Computed values

1. CaPb2WO6 (P21/c): r²SCAN ΔE$_{f}$ -2.2 eV per atom